DFT results

Crystal & Space group & Case & Method & Remark & Result \\
\hline
bare ruthenium(0001) & - & Mo(C6H6)2 adsorbed, 1.01 nm² supercell & RPBE//r2SCAN+rVV10 & not checked against measurements; a structure isn't fully relaxed; crowded by its periodic images; the adsorbed molecule has a nearly broken bond & energy change on adsorption of the intact molecule (negative if bound) -1.23 eV \\
amorphous InGaZnO4 of low density (4.75 g/cm³) & - & O atom (bonded to 2 In and 1 Ga; to 1 In, 1 Ga and 1 Zn without the defect; 2.96 Å from the defect) at interstitial H (charge -1; as H on metal; nearest metals Ga at 1.5 Å and In at 3.3 Å) & DFT-r2SCAN & not checked against measurements; a learned potential made the glass; usually not the lowest form at this charge; without the cell's charged background, about 0.2 eV higher per unit of positive charge; with the core hole its sign may differ & ΔEB(O 1s, initial state) with respect to the pristine-film O average -0.42 eV; initial-state contribution to the O 1s binding energy shift, referenced to the same atom with no defect present -0.42 eV \\
one oxygen atom incorporated on the aluminum sublattice of NiAl at 4.2 Å below the Al/Ni-terminated (110) face & - & off-site relaxation of O & RPBE on rescaled rev-vdW-DF2 geometries & the same calculation in rev-vdW-DF2 missed its lab check on pure metals & O_Al defect formation energy with chemical potentials from gas-phase H2O minus H2 for O and the elemental solid for Al 3.81 eV \\
single helium atom on an unsupported h-BN monolayer missing one nitrogen atom & - & at the top of the barrier to passing through, sides of the relaxed defect inequivalent, one called upper & HSE06-D3(BJ) on r2SCAN+rVV10 geometries & - & net magnetic moment 1 Bohr magnetons; theoretical HOMO–LUMO gap at the Γ point in a periodic sheet of 71 atoms 2.41 eV \\
NiTe & R-3m & r2SCAN structure & LAK & without dispersion, so weakly bound layers or chains may lie too far apart & specific Sharvin conductance, (0001) plane 0.469 ×10¹⁵ S/m²; specific Sharvin conductance, (10-10) plane 0.696 ×10¹⁵ S/m²; specific Sharvin conductance, (11-20) plane 0.683 ×10¹⁵ S/m²; specific Sharvin conductance, (10-11) plane 0.686 ×10¹⁵ S/m² \\
MoCl5 adsorbed on the clean InP(110) surface & - & molecular adsorbate, areal density 0.68 nm⁻² & r2SCAN+rVV10 & partly dissociated, with a bond stretched by over 18% & surface deformation energy 1.67 eV; adsorbate strain energy (distortion/interaction analysis) 2.29 eV; E_int between the deformed adsorbate and surface -6.39 eV; adsorption energy contribution from nonlocal vdW correlation -0.53 eV; change in zero-point energy upon adsorption 0.00 eV; highest normal-mode wavenumber of the adsorbate in the harmonic approximation 387 cm^-1 \\
F at an interstitial site in amorphous In-Ga-Zn oxide (In:Ga:Zn = 1:3:6 at. ratio) & - & fluoride site at q = -1, F–Zn bond lengths 2.06, 2.10 and 2.23 Å, EF at the CBM, referenced to ½F2 & HSE06 (relaxed in HSE06) & a learned potential made the glass; not checked against measurements; one site in one model & charged-state formation energy (q = -1) -3.64 eV \\
ZnF2(110) & - & top Zn atom (originally bonded to 5 F) carrying 1 Me2amd (the surface has 1 F fewer; Me2amd = N,N'-dimethylacetamidinate), 1.65 nm² cell & r2SCAN+rVV10 & - & Bader charge of the Zn atom 1.44 e; Σq_Bader over the ligands -0.46 e; distance the Zn atom is displaced outwards 0.19 Å; smallest bond length linking the zinc atom to the surface 2.06 Å; number of surface atoms still bonded to the Zn atom 5 \\
Ag substituting for one Al atom in the top layer of Al/Rh-terminated RhAl(110) & - & - & RPBE on rescaled rev-vdW-DF2 geometries & the same calculation in rev-vdW-DF2 missed its lab check on pure metals & formation energy of substitutional Ag on the Al site (referenced to the elemental solids) 1.71 eV; impurity segregation energy, E(this site) − E(same site type 4.3 Å deep) -1.03 eV \\
the reaction cyclo[C(CH2CH3)(O)CHCHCHCHCH]* → CH3CH2C(O)CHCHCHCHCH* on Mo(110) & - & - & harmonic transition-state theory on rev-vdW-DF2 & this method missed its lab check on barriers & log10(kf/s⁻¹) at 200 °C 8.8; log10(kf/s⁻¹) at 300 °C 9.6; log10(kf/s⁻¹) at 400 °C 10.1; 300 °C reverse rate constant, log10(k/s⁻¹) 4.3 \\
dissociation of Ta(NH3)Cl4* into Ta(NH3)Cl3* and Cl* on N-terminated ε-TaN(10-11) & - & - & optB88-vdW//rev-vdW-DF2 & the same calculation in rev-vdW-DF2 missed its lab check; the saddle is mainly another motion than the bond's breaking & ETS − EIS, with the adsorbed reactant as initial state 0.15 eV \\
regular silicon-silicon bond near the interface of SiO2 with (001) silicon (structural model 3) & - & 1.6 Å into the Si from interface 1, total charge 0, reaction: Si-Si + H2O → Si-OH + H-Si & HISS + transition-state theory with a kT/h prefactor & one path at one site in one model; may include a change elsewhere in the stack; not checked against measurements & log10 of the ZPE-corrected forward rate constant in s⁻¹ at 125 °C -24.5; log10 of the ZPE-corrected forward rate constant in s⁻¹ at 400 °C -9.0; log10(k_rev/s⁻¹) with zero-point energy correction at 125 °C -30.6; log10(k_rev/s⁻¹) with zero-point energy correction at 400 °C -12.6 \\